C₆H₁₂N₂PdS₄ [No. 2], under 3 GPa | EV93 | calculated band gap 2.23 eV
Y₃Ga₃Zn₂N₂ [No. 166], lattice parameters set to Y₃Sc₃Zn₂N₂ values | HSE | calculated band gap 0.00 eV